Computed values

When Mg2PCl [R3m] is calculated with PBEsol, the Voigt–Reuss–Hill shear modulus is 11.23 GPa, the Hill-averaged Young's modulus is 30.25 GPa, the C11 is 73.88 GPa, the C12 is 44.21 GPa and the C13 is 18.62 GPa.
In experiments on AlN (P63mc), the shear modulus is 130 GPa. In experiments on AlN (hexagonal, P63mc), the Young's modulus is 350 GPa (ceramic). When zinc-blende aluminum nitride is calculated with PBEsol, the Voigt–Reuss–Hill shear modulus is 119.0 GPa, the Hill-averaged Young's modulus is 298.3 GPa, the C11 is 287.5 GPa, the C12 is 158.6 GPa and the C44 is 179.2 GPa.
When Zr3Mo3C2N4 [P3m1, No. 156] is calculated with PET-MAD-S 1.6 (machine-learned potential), the Voigt–Reuss–Hill shear modulus is 150.0 GPa, the Hill-averaged Young's modulus is 377.5 GPa, the C11 is 411.6 GPa, the C12 is 133.6 GPa, the C13 is 186.7 GPa and the C33 is 544.9 GPa.
We ran PET-OMAD-S (machine-learned potential) on molybdenum monoarsenide [I4_1md, No. 109] and found that its Voigt–Reuss–Hill shear modulus is 68.76 GPa, its Hill-averaged Young's modulus is 184.0 GPa, its C11 is 272.7 GPa, its C12 is 177.5 GPa, its C13 is 145.4 GPa and its C33 is 236.1 GPa.
We ran SevenNet-l3i5 (machine-learned potential) on MnAl3N [P4/mmm, No. 123] (remark: doubtful: it relaxed to a cell whose proportions differ from the given one's by over 8%) and found that its Voigt–Reuss–Hill shear modulus is 12.80 GPa, its Hill-averaged Young's modulus is 36.33 GPa, its C11 is 165.3 GPa, its C12 is 69.58 GPa, its C13 is 57.89 GPa and its C33 is 66.77 GPa.
We ran r²SCAN on cubic lead hafnate [Pm-3m, No. 221] and found that its Voigt–Reuss–Hill shear modulus is 96.87 GPa, its Hill-averaged Young's modulus is 247.4 GPa, its C11 is 357.9 GPa, its C12 is 98.21 GPa and its C44 is 79.51 GPa.
When PbCdSeTe [R3m, No. 160] is calculated with PET-MAD-S 1.6 (machine-learned potential), the Voigt–Reuss–Hill shear modulus is 17.74 GPa, the Hill-averaged Young's modulus is 47.34 GPa, the C11 is 72.12 GPa, the C12 is 38.98 GPa, the C13 is 34.46 GPa and the C33 is 69.73 GPa.
We ran EAM (force field) on iron palladium [R-3m, No. 166] and found that its Voigt–Reuss–Hill shear modulus is 52.83 GPa, its Hill-averaged Young's modulus is 143.8 GPa, its C11 is 269.5 GPa, its C12 is 135.7 GPa, its C13 is 113.6 GPa and its C33 is 282.2 GPa.
When In3Ga2AlAs6 [P3m1, No. 156] is calculated with PBEsol, the Voigt–Reuss–Hill shear modulus is 30.77 GPa, the Hill-averaged Young's modulus is 79.01 GPa, the C11 is 104.0 GPa, the C12 is 43.11 GPa, the C13 is 31.79 GPa and the C33 is 128.1 GPa.
When Li2TaSbO6 [R-3, No. 148] is calculated with SevenNet-0 (machine-learned potential), the Voigt–Reuss–Hill shear modulus is 89.78 GPa, the Hill-averaged Young's modulus is 221.2 GPa, the C11 is 248.0 GPa, the C12 is 58.24 GPa, the C13 is 94.87 GPa and the C33 is 249.5 GPa.
In experiments on SiC (F-43m), the shear modulus is 168 GPa (β, single crystal, unrelaxed, resolved on {111}<110> slip system, from measured elastic constants), the Young's modulus is 460 GPa (β, single crystal, nanoindentation), the Poisson's ratio is 0.19 (β) and the Vickers hardness is 2500 kgf/mm² (β, pressureless-sintered dense commercial ceramic). We ran vdW-DF-cx on 3C-silicon carbide [F-43m, No. 216] and found that its Voigt–Reuss–Hill shear modulus is 188.8 GPa, its Hill-averaged Young's modulus is 439.4 GPa, its ΔE relative to P-6m2 is -603.7 meV atom⁻¹, its Hill-averaged Poisson ratio is 0.164 and its empirically estimated Vickers hardness is 28.51 GPa.
When Ge3Sn2SiN8 [Pm, No. 6] is calculated with PET-OMat-S (machine-learned potential), the Voigt–Reuss–Hill shear modulus is 59.95 GPa, the Hill-averaged Young's modulus is 158.8 GPa, the Hill-averaged Poisson ratio is 0.325, the empirically estimated Vickers hardness is 9.052 GPa, the isotropic aggregate VP is 6.698 km s⁻¹ and the vt (polycrystal) is 3.411 km s⁻¹.